Task: estimate the v2-sregTM result for the (001) surface of PdHg (P213) (5.2 Å film) (remark: doubtful).
Answer: density of states within about 0.2 eV of the Fermi energy 0.385 states/eV per atom

Q: What does PET-OMat-S (machine-learned potential) give for an As-for-N substitution in β-TaNO (P2_1/c) (1 in every 16 substituted)?
A: The energy of substitution is 5.85 eV.

Q: What does r2SCAN meta-GGA give for a neutral Cu-site vacancy (site 2 of 3) in In2Cu9Zr (R-3m) (36-atom supercell, referenced to the pure elements)?
A: The E_form is 1.28 eV.

Task: estimate the HSE06 hybrid DFT result for the (010) face of InPt2Ca2 (C2/c) (slab thickness = 11.3 Å).
Answer: workfunction 3.35 eV

Task: estimate the optB88-vdW result for WTiMo2Se8 (Pmm2).
Answer: density of states within about 0.4 eV of the Fermi energy 0.368 states/eV per atom

Task: estimate the GGA-PBEsol result for the (001) face of NbRhO4 (P2/c) (slab thickness = 12.8 Å).
Answer: ionisation energy 5.80 eV

Q: What does vdW-DF2 give for a neutral Ga vacancy in TiNbGaC (P63mc) (32-atom cell, from the pure elements) (remark: doubtful: it includes the strain energy of another functional's geometry)?
A: The E_form is 2.02 eV.

Task: estimate the HISS result for the (111) face of Ni8N (Fm-3m) (slab thickness = 16.4 Å).
Answer: net spin moment 0.67 μB/atom

Q: What does r2SCAN+rVV10 give for an Ir-for-Ti substitution in 1T-TiTe2 (P-3m1) (1 in every 9 substituted)?
A: The unit-cell parameter a is 3.771 Å, the unit-cell parameter c is 6.635 Å, the ⟨d⟩ from the doped site to its 6 NNs is 2.704 Å and the relative change in volume per atom is -0.262 %.

Task: estimate the r2SCAN+D3(BJ) result for a neutral Ga vacancy (site 2 of 4) in In4Ga4Se7Te (P1) (32-atom cell, from the pure elements).
Answer: E_form 2.41 eV

Task: estimate the r2SCAN meta-GGA result for InAuSb (P3m1).
Answer: enthalpy of formation -0.09 eV atom⁻¹

Q: What does r2SCAN+SOC give for the (10-10) face of Sn3PtIr2La3 (P-62m) (slab thickness = 13.0 Å) (remark: doubtful: it includes the strain energy of another functional's geometry)?
A: The surface formation energy is 1.12 J/m^2.

Q: What does DFT-LDA give for a Sc-for-Ca substitution (next to 12 Au and 2 Ca) in BiAu3Ca2 (P6/mmm) (1 in every 12 substituted) (remark: doubtful)?
A: The density of states within about 0.4 eV of the Fermi energy is 0.348 states/eV per atom.

Task: estimate the HISS+SOC result for the (110) face of InTl4Br5 (I4/m) (slab thickness = 22.0 Å).
Answer: E_vac − E_CBM 2.98 eV

Task: estimate the GGA-PBEsol result for Bi2Zn2Ca (P-3m1).
Answer: enthalpy of formation -0.26 eV atom⁻¹

Task: estimate the HSE06 hybrid DFT result for a neutral In-site vacancy (site 3 of 5) in ordered In0.625Al0.375P (Cm) (32-atom simulation cell) (remark: doubtful: the moment doesn't fit the electron count, so bands are partly filled on this k-mesh).
Answer: theoretical largest energy gap near the Fermi level 1.128 eV, theoretical highest occupied to lowest unoccupied eigenvalue gap 0.000 eV, total magnetic moment per cell 1.5 μB and largest single-site spin moment (m_max) 0.342 μB

Task: estimate the GGA-PBEsol result for the (0001) face of BiGa3 (P6_3/mmc) (slab thickness = 6.9 Å).
Answer: surface formation energy 0.49 J/m^2

Q: What does GGA-PBEsol give for In2AlAs3 (C2221)?
A: The mh* (harmonic average over directions) is 0.078 m0, the GH is 30.52 GPa, the Young's modulus (Voigt–Reuss–Hill average) is 78.45 GPa, the Poisson's ratio (Hill) is 0.285 and the Vickers hardness HV from an empirical formula is 4.609 GPa.

Q: What does r2SCAN meta-GGA give for marcasite-type NiAs2?
A: The unit-cell parameter a is 4.754 Å, the b-axis lattice constant is 5.770 Å, the unit-cell parameter c is 3.553 Å, the density is 7.106 g cm⁻³, the average distance from each atom to its closest neighbor is 2.346 Å and the minimum atomic pair distance r_min is 2.346 Å.
Experiment gives NiAs2 (Pnnm) a = 4.79 Å (oP6, on the paper's own axes) and a density of 7.1 g/cm³ (rammelsbergite, specific gravity).

Q: What does MVS give for the (100) face of MoSi2-type AlAu2 (slab thickness = 11.7 Å)?
A: The density of states within about 0.2 eV of the Fermi energy is 0.241 states/eV per atom.

Task: estimate the MS-PBEl result for the (11-20) face of NiHfP (P6_3/mmc) (slab thickness = 7.4 Å).
Answer: density of states within about 0.2 eV of the Fermi energy 0.627 states/eV per atom

Task: estimate the r2SCAN meta-GGA result for a neutral Mo-on-V antisite in V2Mo7 (P-3m1) (36-atom cell).
Answer: average outward movement of the atoms coordinating the defect site 0.012 Å and maximum change in position of a host atom 0.015 Å

Task: estimate the MACE-MPA-0 (machine-learned potential) result for CrW2TiN2 (P4mm).
Answer: C44 96.74 GPa, Poisson's ratio (Hill) 0.330, longitudinal sound velocity vl (polycrystalline) 5.898 km/s, polycrystalline shear wave velocity 2.969 km/s and elastic-constant Debye temperature TD 442.8 K

Q: What does PBEsol+DMFT give for Pt substituting for Pd (site 1 of 4) in Fe2CoPd9 (P4/mmm) (1 in 36)?
A: The largest long-lived d-shell local moment in the paramagnetic state is 3.014 μB and the largest instantaneous d-shell magnetic moment is 3.118 μB.